Computed values

amorphous HfO2 with 6.7 OH per nm², tricarbonyl(trimethylenemethane)ruthenium adsorbed on a full inhibitor layer of acetic acid (bound by AcOH + OH* → C2H3O2* + H2O; 6.7 per nm²), 1.19 nm² cell; transition-state theory on ωB97M-V//r2SCAN+rVV10 (remark: not checked against measurements; one patch of a glass that a learned potential made; with estimated vibrations); Arrhenius activation energy of molecular desorption at 250 °C: 0.58 eV; common logarithm of k_des in s⁻¹ for the molecularly adsorbed species leaving intact at 150 °C: 10.6; common logarithm of k_des in s⁻¹ for the molecularly adsorbed species leaving intact at 250 °C: 12.0; common logarithm of k_des in s⁻¹ for the molecularly adsorbed species leaving intact at 350 °C: 12.8
the aqueous cleavage of the Si-As bond of SiH2(OH)-AsH2 (a cluster model of arsenic-doped silicon) by F⁻, 3 further explicit waters, etchant at 1 mol/L, associative path; ωB97M-V/SMD//B3LYP-D4 (remark: this method missed its lab check); ΔG‡ at 25 °C (maximum rise in G from the reactants or any prior minimum): 43.2 kJ mol⁻¹; log10 of the reaction rate per bond in 1/s from the Eyring equation at 25 °C with 1 M etchant: 5.2; log10 k_Eyring (second order, per bond, k in L mol⁻¹ s⁻¹, dilute limit, 25 °C): 5.2
hydroxylated monoclinic ZrO2(-111), with 4.5 bridging OH per nm², tricarbonyl(trimethylenemethane)ruthenium adsorbed, 1.33 nm² cell; r2SCAN+rVV10; shortest distance from the molecule's O to the surface's Zr: 2.66 angstrom; total Bader charge of the adsorbed molecule: -0.01 e
non-crystalline InGaZnO4, H atom (of a hydroxyl; nearest O at 0.982 and 1.86 Å; its O has Ga at 2.00 Å (which has 5 O), In at 2.28 Å (5 O)) at interstitial H (charge +1; as a hydroxyl; nearest metals Ga at 2.4 Å, In at 2.6 Å, Ga at 2.8 Å, Ga at 2.9 Å and Zn at 3.0 Å); r2SCAN (remark: such values missed their lab check, which had only other elements; a learned potential made the glass; includes a lasting rearrangement of the glass); nuclear quadrupole coupling constant C_Q of ²H: 0.241 MHz; asymmetry ηQ of the quadrupole coupling tensor: 0.10
Hf(NH2) + Cl channel of gas-phase HfCl(NH2) dissociation; CCSD(T)//ωB97X-D3(BJ) (remark: not checked against measurements; the spin-orbit correction may lower a closed shell slightly too much); BDE at 0 K: 5.23 eV
amorphous phase of In-Ga-Zn-O with 1:1:2 cation stoichiometry, O atom (neighbours Zn at 1.97 Å (which has 4 O), Zn at 2.00 Å (4 O), Zn at 2.01 Å (4 O), Zn at 2.03 Å (4 O)), defect-free, quenched sample 3, 1 eV broadening, energy scale calibrated to ZnO's measured peak; LAK with a full core hole on r2SCAN geometries (remark: such values missed their lab check; a learned potential made the glass); E_onset (O K-edge, σ = 0.25 Mb): 532.35 eV; E_centroid (O K-edge XAS, 528–548 eV): 538.24 eV; O K-edge NEXAFS peak position (1st of 2): 535.5 eV; position of the 2nd of 2 oxygen K-edge absorption peaks: 540.2 eV
the reaction Mo((CH3)3CN)2(N(CH3)2)2* + H* → Mo((CH3)3CN)2(N(CH3)2)* + HN(CH3)2* on Mo(111); harmonic transition-state theory on r2SCAN+rVV10//rev-vdW-DF2 (remark: the same calculation in rev-vdW-DF2 missed its lab check on barriers; only an estimate, as no saddle converged); log10 of the site-normalized forward rate constant in s⁻¹ at unit coverages, 200 °C: 13.0; log10 of the site-normalized forward rate constant in s⁻¹ at unit coverages, 300 °C: 13.1; log10 of the site-normalized forward rate constant in s⁻¹ at unit coverages, 400 °C: 13.1; lg(k_rev/s⁻¹) at 300 °C, site-normalised, unit coverages: 3.6
WO2Cl2(g) + 10 SiH3Cl(g) → WSi2(s) + 6 SiCl2(g) + 2 SiO(g) + 15 H2(g); optB88-vdW//rev-vdW-DF2 (remark: this method missed its lab check, putting depositions too far uphill); ΔEel for the reaction: 9.03 eV; Gibbs reaction energy at 200 °C, all gases at 1 bar each: 1.26 eV; Gibbs reaction energy at 300 °C, all gases at 1 bar each: -0.18 eV; Gibbs reaction energy at 400 °C, all gases at 1 bar each: -1.64 eV
gas-phase dissociation ZrCp(NH2)3 → Zr(NH2)3 + Cp; B2GP-PLYP-D3(BJ)//ωB97X-D3(BJ) (remark: not checked against measurements); BDE at 0 K: 4.28 eV
free pair of neutral iron and tantalum atoms, lowest electronic state found, relative to the separate atoms; scalar-relativistic LDA (remark: not checked against measurements); potential energy of interaction with the atoms 0.7 Å apart: 667.1 eV; potential energy of interaction with the atoms 0.8 Å apart: 365.2 eV; potential energy of interaction with the atoms 0.9 Å apart: 204.5 eV
clean (100)-oriented TiN surface, reaction [C5H7O2]* + Ru(PhEt)(Et-chd) → [C5H7O2]Ru(PhEt)* + Et-chd (Ru(PhEt)(Et-chd) = (1-ethyl-1,4-cyclohexadiene)(ethylbenzene)ruthenium) at a full inhibitor layer of acetylacetone (enol) (bound by Hacac → C5H7O2* + ½ H2; 3.4 per nm²), 1.78 nm² cell, gas at 10 Pa; transition-state theory on optB88-vdW//r2SCAN+rVV10 (remark: not checked against measurements; from a constrained structure, not a true saddle; with estimated vibrations); Arrhenius activation energy at 250 °C, relative to the adsorbed state: 5.18 eV; lg(k/s⁻¹) for the reaction starting from the adsorbed state, 250 °C: -36.0; lg of the reactive collision probability at the surface at 250 °C: -47.7
gas-phase electron–WO2I collision process yielding the WOI⁺ fragment ion, a neutral O atom and 2 free electrons; B2GP-PLYP-D3(BJ)//ωB97X-D3(BJ) (remark: not checked against measurements); thermochemical threshold Eth(0 K): 15.35 eV
gaseous Zn(iPr)⁺, singlet, cation of: isopropylzinc; ωB97X-D3(BJ); Hirshfeld partial charge on zinc: 0.72 e; net charge on the isopropyl ligand from Hirshfeld population analysis: 0.28 e
gaseous AlMe2I, name: iododimethylaluminium; ωB97X-D3(BJ); Hirshfeld partial charge on aluminum: 0.53 e; Hirshfeld partial charge on each Me ligand: -0.17 e; Hirshfeld partial charge on iodine: -0.19 e
LaF3 surface with (0001) orientation, ligand transfer F* + SiCl2(CH3)2 → Cl* + SiFCl(CH3)2, which hands Cl to a top La atom (originally bonded to 9 F), 1.33 nm² cell; r2SCAN+rVV10 (remark: not checked against measurements; other bonds change too); E_rxn, isolated reactants to isolated products: -0.57 eV; reaction energy from the separated reactants to the adsorbed products, before desorption: -1.37 eV; energy change on desorption of the gaseous product: 0.80 eV
wz-AlN:Zn,Hf with 16.7% Zn and 16.7% Hf as percentages of all cation sites, (0001) film at +1% biaxial strain, one quasi-random Al32Zn8Hf8N48 cell; LDA (remark: the same calculation in r2SCAN+rVV10 missed its lab check); ε∞ (E ⊥ c): 5.48; electronic contribution-only relative permittivity ε∞,33, 3 ∥ c: 5.75